{"formula": "ordered Mg0.5Zn0.5O", "sg": "Pmc21, no. 26", "case": "substitutional Fe impurity at the Mg site (Fe_Mg), ordered alloy", "xc": "r2SCAN with HSE06 band edges", "remark": "this method missed its lab check on levels", "ZPL (h⁺ capture at q = 0) [eV]": 3.30, "reorganisation energy λ for hole capture by a centre of charge 0 [eV]": 0.91, "avg. phonon energy (h⁺ capture at q = 0) [meV]": 65, "lower bound on the Huang–Rhys factor S for hole capture in charge state 0": 14.0, "classical barrier ΔE_b for non-radiative hole capture in the 0 charge state [eV]": 1.56, "free-to-bound emission linewidth at 300 K (hole capture in charge state 0) [eV]": 0.62}
{"formula": "HfZrO4", "sg": "P-1", "case": "Pd on Zr's site, an ordered alloy", "xc": "DD-RSH-CAM", "ZPL of the conduction-band-to-defect transition (initial charge state -1) [eV]": 3.52, "reorganization energy for electron capture by the q = -1 defect [eV]": 1.98, "average phonon energy for electron capture in charge state -1 [meV]": 48, "classical energy barrier to non-radiative electron capture by the defect in charge state -1 [eV]": 0.30, "vertical emission energy for radiative electron capture by the -1 state [eV]": 1.54, "FWHM at 300 K of the luminescence from electron capture by a centre of charge -1 [eV]": 0.85}
{"formula": "Al7BN8", "sg": "Cm, no. 8", "case": "substitutional Mn impurity at the B site (Mn_B), ordered alloy", "xc": "DFT-HSE06", "remark": "this method missed its lab check on levels", "ZPL of the conduction-band-to-defect transition (initial charge state 0) [eV]": 3.19, "reorganization energy for electron capture by the q = 0 defect [eV]": 0.88, "average phonon energy for electron capture in charge state 0 [meV]": 86, "lower limit on the Huang–Rhys factor for electron capture by a center of charge 0": 10.2, "classical energy barrier to non-radiative electron capture by the defect in charge state 0 [eV]": 1.51, "vertical emission energy for radiative electron capture by the 0 state [eV]": 2.31}
{"formula": "cristobalite-like GeSe2", "sg": "I-42d", "case": "interstitial Mo", "xc": "DFT-HSE06", "remark": "a lower state may be missing; this method missed its lab check on levels", "ZPL of the conduction-band-to-defect transition (initial charge state +2) [eV]": 1.24, "reorganization energy for electron capture by the q = +2 defect [eV]": 0.18, "average phonon energy for electron capture in charge state +2 [meV]": 21, "lower limit on the Huang–Rhys factor for electron capture by a center of charge +2": 8.9, "classical energy barrier to non-radiative electron capture by the defect in charge state +2 [eV]": 1.54, "vertical emission energy for radiative electron capture by the +2 state [eV]": 1.06}
{"formula": "3R-molybdenum disulphide", "sg": "R3m, no. 160", "case": "substitutional Pb impurity at the Mo site (Pb_Mo)", "xc": "DD-RSH-CAM", "ZPL (h⁺ capture at q = -2) [eV]": 0.76, "reorganisation energy λ for hole capture by a centre of charge -2 [eV]": 0.04, "peak photon energy emitted if hole capture by the -2 charge state is radiative [eV]": 0.72, "free-to-bound emission linewidth at 300 K (hole capture in charge state -2) [eV]": 0.10}
{"formula": "luzonite Ga0.75Al0.25As", "case": "interstitial P atom (P_i), ordered alloy", "xc": "DFT-HSE06", "remark": "a lower state may be missing; a charge may not be stable; this method missed its lab check on levels", "ZPL (h⁺ capture at q = 0) [eV]": 0.85, "reorganisation energy λ for hole capture by a centre of charge 0 [eV]": 0.87, "avg. phonon energy (h⁺ capture at q = 0) [meV]": 12, "lower bound on the Huang–Rhys factor S for hole capture in charge state 0": 74.2, "classical barrier ΔE_b for non-radiative hole capture in the 0 charge state [eV]": 0.00}
{"formula": "wurtzite cadmium sulphide", "case": "substitutional Pd impurity at the Cd site (Pd_Cd)", "xc": "DD-RSH-CAM", "ZPL (h⁺ capture at q = -1) [eV]": 1.88, "reorganisation energy λ for hole capture by a centre of charge -1 [eV]": 0.48, "avg. phonon energy (h⁺ capture at q = -1) [meV]": 24, "classical barrier ΔE_b for non-radiative hole capture in the -1 charge state [eV]": 1.03, "peak photon energy emitted if hole capture by the -1 charge state is radiative [eV]": 1.40, "free-to-bound emission linewidth at 300 K (hole capture in charge state -1) [eV]": 0.38}
{"formula": "Ta3N5", "sg": "Cmcm", "case": "interstitial Fe", "xc": "DFT-HSE06", "remark": "a lower state may be missing; this method missed its lab check on levels", "ZPL of the conduction-band-to-defect transition (initial charge state +3) [eV]": 1.79, "reorganization energy for electron capture by the q = +3 defect [eV]": 0.42, "average phonon energy for electron capture in charge state +3 [meV]": 67, "lower limit on the Huang–Rhys factor for electron capture by a center of charge +3": 6.3, "classical energy barrier to non-radiative electron capture by the defect in charge state +3 [eV]": 1.10, "vertical emission energy for radiative electron capture by the +3 state [eV]": 1.37}
{"formula": "ordered Ga0.25Al0.75P", "sg": "P-43m, no. 215", "case": "substitutional Sb impurity at the Ga site (Sb_Ga), ordered alloy", "xc": "r2SCAN with HSE06 band edges", "ZPL of the conduction-band-to-defect transition (initial charge state +2) [eV]": 1.22, "reorganization energy for electron capture by the q = +2 defect [eV]": 0.25, "average phonon energy for electron capture in charge state +2 [meV]": 41, "lower limit on the Huang–Rhys factor for electron capture by a center of charge +2": 6.2, "classical energy barrier to non-radiative electron capture by the defect in charge state +2 [eV]": 0.92, "FWHM at 300 K of the luminescence from electron capture by a centre of charge +2 [eV]": 0.30}
{"formula": "yttrium aluminum nitride YAl3N4", "sg": "Cm, no. 8", "case": "substitutional Re impurity at the Y site (Re_Y), ordered alloy", "xc": "DD-RSH-CAM", "ZPL (h⁺ capture at q = +1) [eV]": 2.36, "reorganisation energy λ for hole capture by a centre of charge +1 [eV]": 0.78, "avg. phonon energy (h⁺ capture at q = +1) [meV]": 69, "lower bound on the Huang–Rhys factor S for hole capture in charge state +1": 11.3, "classical barrier ΔE_b for non-radiative hole capture in the +1 charge state [eV]": 0.81, "peak photon energy emitted if hole capture by the +1 charge state is radiative [eV]": 1.59}
{"formula": "ordered In0.25Al0.75P", "sg": "P-43m, no. 215", "case": "substitutional Ru impurity at the In site (Ru_In), ordered alloy", "xc": "DFT-HSE06", "ZPL of the conduction-band-to-defect transition (initial charge state +1) [eV]": 1.33, "reorganization energy for electron capture by the q = +1 defect [eV]": 0.24, "average phonon energy for electron capture in charge state +1 [meV]": 37, "lower limit on the Huang–Rhys factor for electron capture by a center of charge +1": 6.4, "classical energy barrier to non-radiative electron capture by the defect in charge state +1 [eV]": 1.24, "vertical emission energy for radiative electron capture by the +1 state [eV]": 1.09}
{"formula": "ferroelectric lithium tantalate", "case": "substitutional Ag impurity at the Ta site (Ag_Ta)", "xc": "DD-RSH-CAM", "ZPL of the conduction-band-to-defect transition (initial charge state -2) [eV]": 3.52, "reorganization energy for electron capture by the q = -2 defect [eV]": 1.19, "average phonon energy for electron capture in charge state -2 [meV]": 85, "lower limit on the Huang–Rhys factor for electron capture by a center of charge -2": 14.0, "classical energy barrier to non-radiative electron capture by the defect in charge state -2 [eV]": 1.14, "vertical emission energy for radiative electron capture by the -2 state [eV]": 2.33}
{"formula": "rutile magnesium fluoride", "case": "substitutional Mn impurity at the Mg site (Mn_Mg)", "xc": "DFT-HSE06", "remark": "this method missed its lab check on levels", "ZPL of the conduction-band-to-defect transition (initial charge state +1) [eV]": 5.96, "reorganization energy for electron capture by the q = +1 defect [eV]": 2.48, "average phonon energy for electron capture in charge state +1 [meV]": 71, "lower limit on the Huang–Rhys factor for electron capture by a center of charge +1": 35.1, "classical energy barrier to non-radiative electron capture by the defect in charge state +1 [eV]": 1.22, "vertical emission energy for radiative electron capture by the +1 state [eV]": 3.48}
{"formula": "ordered Sc0.125Al0.875N", "sg": "Cm, no. 8", "case": "substitutional Au impurity at the Sc site (Au_Sc), ordered alloy", "xc": "DD-RSH-CAM", "ZPL of the conduction-band-to-defect transition (initial charge state 0) [eV]": 3.25, "reorganization energy for electron capture by the q = 0 defect [eV]": 0.56, "average phonon energy for electron capture in charge state 0 [meV]": 83, "classical energy barrier to non-radiative electron capture by the defect in charge state 0 [eV]": 3.18, "vertical emission energy for radiative electron capture by the 0 state [eV]": 2.68, "FWHM at 300 K of the luminescence from electron capture by a centre of charge 0 [eV]": 0.53}
{"formula": "bromellite (beryllia)", "case": "substitutional Nb impurity at the Be site (Nb_Be)", "xc": "DD-RSH-CAM", "ZPL of the conduction-band-to-defect transition (initial charge state +2) [eV]": 6.75, "reorganization energy for electron capture by the q = +2 defect [eV]": 1.27, "average phonon energy for electron capture in charge state +2 [meV]": 108, "lower limit on the Huang–Rhys factor for electron capture by a center of charge +2": 11.7, "classical energy barrier to non-radiative electron capture by the defect in charge state +2 [eV]": 5.91, "vertical emission energy for radiative electron capture by the +2 state [eV]": 5.48}
{"formula": "ordered AlSb0.75As0.25", "sg": "P-43m, no. 215", "case": "interstitial B atom (B_i), ordered alloy", "xc": "DFT-HSE06", "remark": "a lower state may be missing; a charge may not be stable; this method missed its lab check on levels", "ZPL (h⁺ capture at q = 0) [eV]": 1.00, "reorganisation energy λ for hole capture by a centre of charge 0 [eV]": 0.47, "avg. phonon energy (h⁺ capture at q = 0) [meV]": 20, "lower bound on the Huang–Rhys factor S for hole capture in charge state 0": 23.7, "classical barrier ΔE_b for non-radiative hole capture in the 0 charge state [eV]": 0.15, "peak photon energy emitted if hole capture by the 0 charge state is radiative [eV]": 0.53}
{"formula": "ordered AlSb0.5As0.5", "sg": "P-4m2, no. 115", "case": "interstitial Ru atom (Ru_i), ordered alloy", "xc": "r2SCAN+rVV10 with HSE06 band edges", "remark": "a lower state may be missing", "ZPL (h⁺ capture at q = 0) [eV]": 0.88, "reorganisation energy λ for hole capture by a centre of charge 0 [eV]": 0.14, "avg. phonon energy (h⁺ capture at q = 0) [meV]": 26, "lower bound on the Huang–Rhys factor S for hole capture in charge state 0": 5.3, "classical barrier ΔE_b for non-radiative hole capture in the 0 charge state [eV]": 0.98, "free-to-bound emission linewidth at 300 K (hole capture in charge state 0) [eV]": 0.21}
{"formula": "YAG (yttrium aluminum garnet)", "case": "substitutional Ce impurity at the Al site (Ce_Al), site 16a, first coordination shell 6 × O, average site–O distance 1.92 Å", "xc": "r2SCAN with HSE06 band edges", "remark": "not checked against measurements", "ZPL (h⁺ capture at q = 0) [eV]": 3.98, "reorganisation energy λ for hole capture by a centre of charge 0 [eV]": 0.95, "avg. phonon energy (h⁺ capture at q = 0) [meV]": 78, "lower bound on the Huang–Rhys factor S for hole capture in charge state 0": 12.3, "classical barrier ΔE_b for non-radiative hole capture in the 0 charge state [eV]": 2.40, "free-to-bound emission linewidth at 300 K (hole capture in charge state 0) [eV]": 0.67}
{"formula": "ordered In0.125Al0.875N", "sg": "Cm, no. 8", "case": "substitutional Ce impurity at the In site (Ce_In), ordered alloy", "xc": "DD-RSH-CAM", "remark": "not checked against measurements", "ZPL (h⁺ capture at q = 0) [eV]": 3.28, "reorganisation energy λ for hole capture by a centre of charge 0 [eV]": 0.83, "avg. phonon energy (h⁺ capture at q = 0) [meV]": 87, "lower bound on the Huang–Rhys factor S for hole capture in charge state 0": 9.6, "classical barrier ΔE_b for non-radiative hole capture in the 0 charge state [eV]": 1.81, "peak photon energy emitted if hole capture by the 0 charge state is radiative [eV]": 2.45}
{"formula": "α-AlF3", "sg": "R-3c", "case": "interstitial Ar", "xc": "r2SCAN with HSE06 band edges", "remark": "a lower state may be missing; the carriers may be the host's own; a charge may not be stable", "ZPL of the conduction-band-to-defect transition (initial charge state +1) [eV]": 9.06, "reorganization energy for electron capture by the q = +1 defect [eV]": 1.50, "average phonon energy for electron capture in charge state +1 [meV]": 66, "lower limit on the Huang–Rhys factor for electron capture by a center of charge +1": 22.7, "classical energy barrier to non-radiative electron capture by the defect in charge state +1 [eV]": 9.49, "FWHM at 300 K of the luminescence from electron capture by a centre of charge +1 [eV]": 0.80}
{"formula": "ordered Mg0.5Zn0.5Se", "sg": "P-4m2, no. 115", "case": "substitutional Bi impurity at the Se site (Bi_Se), ordered alloy", "xc": "DFT-HSE06", "remark": "not checked against measurements", "ZPL (h⁺ capture at q = -1) [eV]": 1.79, "reorganisation energy λ for hole capture by a centre of charge -1 [eV]": 0.49, "avg. phonon energy (h⁺ capture at q = -1) [meV]": 28, "lower bound on the Huang–Rhys factor S for hole capture in charge state -1": 17.2, "classical barrier ΔE_b for non-radiative hole capture in the -1 charge state [eV]": 0.86, "peak photon energy emitted if hole capture by the -1 charge state is radiative [eV]": 1.30}
{"formula": "ordered Mg0.75Cd0.25Te", "sg": "P-43m, no. 215", "case": "substitutional As impurity at the Mg site (As_Mg), ordered alloy", "xc": "r2SCAN+rVV10 with HSE06 band edges", "ZPL (h⁺ capture at q = 0) [eV]": 1.66, "reorganisation energy λ for hole capture by a centre of charge 0 [eV]": 0.84, "avg. phonon energy (h⁺ capture at q = 0) [meV]": 15, "lower bound on the Huang–Rhys factor S for hole capture in charge state 0": 56.3, "classical barrier ΔE_b for non-radiative hole capture in the 0 charge state [eV]": 0.20, "free-to-bound emission linewidth at 300 K (hole capture in charge state 0) [eV]": 0.50}